Computed values

| Crystal | Space group | Case | Functional | Remark | Result |
|---|---|---|---|---|---|
| Rb<sub>6</sub>HgS<sub>4</sub> | P6<sub>3</sub>mc | point defect Au<sub>Hg</sub>, 1 of 4 replaced | PBEsol | - | total spin moment m<sub>s</sub> of the cell 1 μB; largest atomic spin magnetic moment 0.236 μB |
| Li<sub>3</sub>TaO<sub>4</sub> | C2/m | neutral point defect V<sub>O</sub> (next to 5 Li and 1 Ta), calculated in a cell of 48 atoms | PBEsol | doubtful: the moment doesn't fit the electron count, so bands are partly filled on this k-mesh | total spin moment m<sub>s</sub> of the cell 0.667 μB; largest atomic spin magnetic moment 0.155 μB |
| brownmillerite-type Ca<sub>2</sub>Al<sub>2</sub>O<sub>5</sub> | - | point defect Pd<sub>Ca</sub>, doped with 25% palladium | LDA | - | total spin moment m<sub>s</sub> of the cell 1.944 μB; largest atomic spin magnetic moment 1.081 μB |
| sillimanite (Al<sub>2</sub>SiO<sub>5</sub>) | - | point defect Te<sub>Al</sub> (4-fold site), 1 of 16 replaced | r2SCAN | doubtful: the cell isn't fully relaxed | total spin moment m<sub>s</sub> of the cell 1 μB; largest atomic spin magnetic moment 0.170 μB |
| BaSrFe2O6 | P4/mmm | neutral Ba vacancy, 40-atom cell | r2SCAN | doubtful: two programs disagree under PBEsol | total spin moment m<sub>s</sub> of the cell 30.98 μB |
| Ca<sub>2</sub>TiVO<sub>6</sub> | C2/m | neutral point defect Vac<sub>Ti</sub>, calculated in a cell of 40 atoms | HSE06 | - | total spin moment m<sub>s</sub> of the cell 0.000 μB; largest atomic spin magnetic moment 0.000 μB |
| ZrFeZn4 | F-43m | Cr substituting for Fe, 1 in 4 | mBJ | doubtful: the moment doesn't fit the electron count, so bands are partly filled on this k-mesh | total spin moment m<sub>s</sub> of the cell 2.576 μB; largest atomic spin magnetic moment 2.117 μB |
| Cs<sub>2</sub>Ca<sub>2</sub>PAs | P4mm | neutral point defect V<sub>Cs</sub> (next to 2 As, 4 Ca, 4 Cs and 4 P), calculated in a cell of 48 atoms | PBEsol | doubtful | total spin moment m<sub>s</sub> of the cell 0.445 μB; largest atomic spin magnetic moment 0.037 μB |